Calculated properties

gas-phase reaction [ZnMeCl]2 → 2 ZnMeCl | a collision-limit estimate on r2SCAN-D4//PBE0-D3(BJ) (remark: not checked against measurements) | log10 of the upper limit to the high-pressure-limit rate constant (s⁻¹) at 200 °C: 8.3 | log10 of the upper limit to the high-pressure-limit rate constant (s⁻¹) at 300 °C: 9.7 | log10 of the upper limit to the high-pressure-limit rate constant (s⁻¹) at 400 °C: 10.7
gaseous MoHCp(CO)2 | ωB97M-V//ωB97X-D3(BJ) | ground-state multiplicity: 1
conversion of surface-bound H$_{2}$ to 2 H adatoms on the Ru(10-15) facet with an EtCp surface density of 2.4 per nm², 1.69 nm² surface supercell | optB88-vdW//rev-vdW-DF2 (remark: the same calculation in rev-vdW-DF2 missed its lab check on clean surfaces' barriers; the clean surface's cell may differ in width) | ΔE$_{TS}$ relative to the clean surface (gas-phase reference for both): 0.29 eV
gas-phase reaction TeH(NMe2) → TeH + NMe2 | r2SCAN-D4//PBE0-D3(BJ) (remark: not checked against measurements; spin-orbit coupling is treated only roughly) | ΔH$_{diss}$(298 K) of the bond: 145.2 kJ mol⁻¹
low-density a-InGaZnO$_{4}$ (ρ = 4.75 g/cm³), O atom (bonded to 2 Ga and 1 Zn; 3.70 Å from the defect) at an O vacancy holding one H (charge +1; as H on metal; the missing O was bonded to 3 In; nearest metals In at 1.9 Å, In at 2.1 Å, In at 2.1 Å, Zn at 3.2 Å and Zn at 3.4 Å) | LAK on r2SCAN geometries (remark: such values missed their lab check; a learned potential made the glass) | ¹⁷O QCC (C_Q): 4.72 MHz
gas-phase dissociative ionization e⁻ + AlCl3(NHMe2) → AlCl3⁺ + HNMe2 + 2 e⁻ | B2GP-PLYP-D3(BJ)//ωB97X-D3(BJ) (remark: not checked against measurements) | thermochemical threshold at 0 K: 13.28 eV
the reaction CHNH2* → CHNH* + H* on Al-terminated Al3Ta(110) | rev-vdW-DF2 (remark: not checked against measurements) | ΔE$_{r}$ (each adsorbed species calculated separately): 0.21 eV
gaseous Ta(OH)4, name: tetrahydroxotantalum | ωB97M-V without VV10//ωB97X-D3(BJ) (remark: not checked against measurements) | mean electronic polarisability at zero frequency: 9.31 Å^3
Si–O bond cleavage in SiF$_{3}$-OB(OH)$_{2}$ (a borosilicate glass cluster model) by HF$_{2}$⁻ in aqueous solution, with 3 extra explicit water molecules and 1 M etchant, via an associative route | ωB97M-V/SMD//B3LYP-D4 (remark: this method missed its lab check) | electronic energy of the pre-reaction complex with respect to the separated reactants: -41.1 kJ mol⁻¹ | electronic energy of INT1 (adduct) relative to the isolated reactants: -98.7 kJ mol⁻¹ | electronic energy of the second transition state relative to the separated reactants (Si-O forms and H transfer): -78.9 kJ/mol | electronic energy of the addition intermediate Int2 relative to the separated-reactant asymptote: -104.1 kJ mol⁻¹ | ΔE(TS3) vs. separated reactants (2 H transfers): -87.5 kJ mol⁻¹ | ΔE(IM3, adduct) relative to separated reactants: -93.4 kJ mol⁻¹
gaseous NiF(acac), name: (acetylacetonato)fluoronickel | B2GP-PLYP-D3(BJ)//ωB97X-D3(BJ) (remark: not checked against measurements; the double hybrid and the other functionals disagree; spin-contaminated; an electronic state is unsure) | vertical electron affinity (VEA): 0.16 eV
C$_{2}$H$_{4}$ on an initially clean (100) surface of TiN, molecular adsorption, coverage 0.86 nm⁻² | rev-vdW-DF2 | shortest bond from adsorbate C to surface Ti: 2.74 Å
Zn/Ta co-doped rocksalt GaN with 16.7% Zn and 8.33% Ta on the cation sites, no applied stress, one SQS realization with cell contents Ga$_{36}$Zn$_{8}$Ta$_{4}$N$_{48}$ | GGA-PBEsol (remark: the same calculation in r2SCAN+rVV10 missed its lab check) | energy referenced to the wurtzite polymorph: 653.4 meV per formula unit
PbTiO$_{3}$ perovskite, film orientation: (001), biaxial strain: -3%, SG: P4mm, axes: pseudocubic, a ≤ b | GGA-PBEsol (remark: the same calculation in r2SCAN+rVV10 missed its lab check; functionals give different forms of the perovskite cell; the cell is polar, so this may be a frozen ferroelectric's response; r2SCAN+rVV10 missed a lab check of how strain shifts anatase's soft mode) | soft-mode frequency (E ∥ a): 92 1/cm | b-axis soft-mode frequency: 92 1/cm | soft phonon frequency for polarization along c: 152 1/cm | a-axis soft-mode contribution normalized to the a-axis ionic dielectric constant: 0.54 | Δε$_{soft}$/ε$_{ion}$ along b: 0.54 | soft-mode fraction of the ionic dielectric constant along c: 0.59
wurtzite AlN (0001) slab model (space group P63mc, 6 cation layers, no substrate), 4 each of F⁻ and H⁺ adsorbed on the positive and negative surfaces, respectively, per 2×2 cell of 33 Å² | r2SCAN+rVV10 (remark: not checked against measurements) | percentage change from bulk in the separation of cation layers 1 and 2 (labelled from the positively polarised face): 4.7 % | percentage change from bulk in the separation of cation layers 2 and 3 (labelled from the positively polarised face): 1.5 % | percentage change from bulk in the separation of cation layers 3 and 4 (labelled from the positively polarised face): 1.5 % | percentage change from bulk in the separation of cation layers 4 and 5 (labelled from the positively polarised face): 1.4 % | percentage change from bulk in the separation of cation layers 5 and 6 (labelled from the positively polarised face): 1.8 %
oxygen vacancy (V_O) after addition of H and F, in the interfacial region of amorphous SiO$_{2}$ on amorphous InGaZnO$_{4}$ (model 2), in the amorphous SiO$_{2}$, 0.4 Å away from interface 1 | HISS (remark: one site in one model; shallow levels aren't counted; includes a wider rearrangement of the stack; its depth differs with its charge) | stable charge state across the a-InGaZnO$_{4}$ band gap: 2 e
W at the Σ11 (113)[1-10] STGB of Ir (fcc), on Ir sites, solute coverage 2.72 atoms/nm² | r²SCAN | minimum W–Ir separation: 2.64 Å | net atomic charge of the W solute from Bader analysis: 1.37 e | expansion normal to the boundary relative to the clean boundary: 0.01 Å
chlorine-modified silicon (100) (starting surface: clean, p(2×2) asymmetric dimers, amount added: 6.8 atoms/nm²), recoil ejection of Cl from the surface, outward normal impulse on an outermost chlorine atom bound to 1 surface silicon atom, 1.18 nm² simulation cell at 0 K | r²SCAN (remark: Bader's method divides the host's own bonds unreliably) | mean Bader charge ⟨q_Si⟩ of its bonding partners before the recoil: 0.67 e
amorphous In-Zn mixed oxide with a molar In-to-Zn ratio of 2:1, In atom (bonded to 5 O; to 4 O without the defect; 2.92 Å from the defect) at interstitial H (charge -1; as a hydroxyl; nearest metals In at 2.5 Å, Zn at 2.6 Å, In at 2.7 Å, In at 2.9 Å and In at 2.9 Å) | LAK on r2SCAN geometries (remark: such values missed their lab check, which had only other elements; a learned potential made the glass; it may ionize in a larger cell; metals trap two of the electrons, and in HSE06 such forms are almost never as stable as charge +1; includes a lasting rearrangement of the glass) | indium-115 quadrupolar coupling C_Q: -217 MHz
gas-phase dissociative electron attachment e⁻ + Mo(NtBu)2Cl → Mo(NtBu)Cl⁻ + NtBu | r2SCAN-D4//ωB97X-D3(BJ) (remark: not checked against measurements) | thermochemical threshold at 0 K: 3.52 eV
4H-SiC, Cu substitutional on Si (Cu$_{Si}$), 4H polytype, charge 0, spin 3/2, on the hexagonal site of Si, about C3v symmetry, nucleus: C with 4 Si at 1.88 to 1.89 Å, 4.75 Å from the atom with the most spin, mean of 3 alike | r2SCAN on HSE06 geometries (remark: in a test radical the isotropic part was over 25% off the all-electron value) | isotropic ¹³C hyperfine coupling constant: 4.61 MHz | axial component b of the carbon-13 hyperfine tensor (A∥ = a + 2b): 1.33 MHz
insertion channel of the gas-phase SiH$_{2}$ + ScBr$_{3}$ reaction leading to Sc(SiH$_{2}$Br)Br$_{2}$ | ωB97X-D3(BJ) (remark: the bond is only partly broken in the product) | ΔS of reaction at 1 bar and 298 K: -148.2 J/(mol K) | ZPE correction to ΔH$_{rxn}$: 14.2 kJ mol⁻¹
hydroxylated α-Al$_{2}$O$_{3}$(0001) (15.3 bridging OH/nm²), C atom (in C6H16HfN2; bonded to 2 H, N and C; C-N 1.45 Å, C-C 1.52 Å) of the adsorbed product of the step O-H* + O-Hf(NEtMe)3* → (O)2Hf(NEtMe)2* + HNEtMe (earlier: Hf(NEtMe)4 binds at O-H and loses NEtMe as HNEtMe), 0.73 nm⁻² coverage | r2SCAN ΔSCF on r2SCAN+rVV10 geometries (remark: not checked against measurements; the product may have lower forms) | ΔBE(C 1s) vs. gas-phase TEMAHf (reference C bonded to 2 H, N and C): -1.16 eV | initial-state part of the C 1s shift (relative to C bonded to 2 H, N and C in gaseous Hf(NEtMe)4): -0.50 eV | final-state (screening) part of the C 1s shift (relative to C bonded to 2 H, N and C in gaseous Hf(NEtMe)4): -0.66 eV
methylated amorphous SiO$_{2}$ with 2.8 × 10¹⁴ Si-CH$_{3}$/cm² and 1.4 × 10¹⁴ OH/cm² (SiOCH model), reaction O-H* + Ru(EtCp)2 → O-Ru(EtCp)* + EtCpH (Ru(EtCp)2 = bis(ethylcyclopentadienyl)ruthenium), 1.45 nm² surface unit cell | optB88-vdW//r2SCAN+rVV10 (remark: not checked against measurements; one patch of a glass that a learned potential made; the slab may have a lower form) | final-state energy with products adsorbed, relative to reactants at infinite separation: -0.14 eV | net reaction energy with reactants and products at infinite separation: 1.57 eV | by-product desorption energy: 1.71 eV
gas-phase protolysis Cu(iPr-amd) + N2H4 → Cu(NH2NH) + HiPr-amd, HiPr-amd: N,N'-diisopropylacetamidine, iPr-amd: N,N'-diisopropylacetamidinate | ωB97M-V//ωB97X-D3(BJ) (remark: this method missed its lab check on activation energies; the saddle lies below the separated products) | H(TS) − H(separated reactants) at 298 K on the singlet (S = 0) surface: -72.7 kJ mol⁻¹
a free-standing (001) film of 6 cation layers cut from antipolar orthorhombic (Pbca) ZrO2, indexed on a 10.1 × 5.3 × 5.1 Å cell, at +1.5% biaxial strain, bare | r2SCAN+rVV10 (remark: not checked against measurements) | surface energy σ (mean of both faces, relative to the equally strained crystal): 1.97 J/m^2 | energy relative to the unstrained bulk monoclinic (P21/c) phase: 601.5 meV per cation | bulk energy difference ΔE (equally strained parent crystal minus unstrained monoclinic P21/c): 43.2 meV per cation | absolute value of the vacuum-level discontinuity across the film: 0.00 eV
an isolated pair of neutral Sb and La atoms, lowest electronic state found, relative to the separate atoms | scalar-relativistic Hartree-Fock (remark: not checked against measurements) | pair potential V(r) at r = 0.8 Å: 792.3 eV | pair potential V(r) at r = 0.9 Å: 507.3 eV | pair potential V(r) at r = 1 Å: 331.1 eV | pair potential V(r) at r = 1.1 Å: 222.9 eV | pair potential V(r) at r = 1.2 Å: 154.1 eV | pair potential V(r) at r = 1.3 Å: 108.7 eV
AlMe2Cl adsorbed on bare WC(0001), ending in W, coverage 1.14 per nm², intact | rev-vdW-DF2 (remark: the same calculation in r2SCAN+rVV10 missed its lab check; counts from the monomer, though the vapour can be largely dimers; at best metastable, as a reacted form is lower in r2SCAN+rVV10) | adsorption energy, negative when adsorption is favourable: -2.14 eV
amorphous InZnO_x with In/Zn = 5/1 (atomic ratio) | DD-PBE0 (remark: a learned potential made the glass; larger cells give narrower gaps) | computed energy gap including band-tail states: 2.49 eV
an isolated pair of neutral Se and Pt atoms, lowest electronic state found, relative to the separate atoms | scalar-relativistic CCSD(T) (remark: not checked against measurements) | pair potential V(r) at r = 0.5 Å: 3141.3 eV | pair potential V(r) at r = 0.6 Å: 1644.4 eV | pair potential V(r) at r = 0.7 Å: 927.4 eV | pair potential V(r) at r = 0.8 Å: 554.9 eV | pair potential V(r) at r = 0.9 Å: 342.6 eV | pair potential V(r) at r = 1 Å: 213.2 eV
HCl-mediated Ge–O bond scission in the GeO$_{2}$ model cluster GeF$_{3}$-OGe(OH)$_{3}$ in water, explicit solvation by 3 extra waters, 1 molar etchant in preassociated form, associative channel | ωB97M-V/SMD//B3LYP-D4 (remark: this method missed its lab check; in ωB97M-V/SMD it lies below a neighboring minimum, so is no barrier from that side) | ΔG(separated reactants → H-transfer TS3) at 25 °C: -41.0 kJ mol⁻¹
amorphous In-Ga-Zn oxide (In:Ga:Zn = 10:1:1), In atom (bonded to 5 O and 1 H; to 5 O without the defect; 1.90 Å from the defect) at interstitial H (charge -1; as H on metal; nearest metals In at 1.8 Å, In at 1.9 Å, Ga at 3.1 Å, Ga at 3.3 Å and In at 3.3 Å) | r²SCAN (remark: not checked against measurements; a learned potential made the glass; usually not the lowest form at this charge; includes a lasting rearrangement of the glass; without the cell's charged background, about 0.2 eV higher per unit of positive charge; with the core hole its sign may differ) | In 1s binding energy shift without final-state effects, relative to the In average in the defect-free film: 0.19 eV | initial-state ΔBE(In 1s) vs. the same atom without the defect: 0.22 eV
gas-phase reaction NbF5(OH2) → NbF5 + H2O | a collision-limit estimate on ωB97M(2)//PBE0-D3(BJ) (remark: not checked against measurements) | log10 of the upper limit to the high-pressure-limit rate constant (s⁻¹) at 200 °C: 7.8 | log10 of the upper limit to the high-pressure-limit rate constant (s⁻¹) at 300 °C: 9.3 | log10 of the upper limit to the high-pressure-limit rate constant (s⁻¹) at 400 °C: 10.3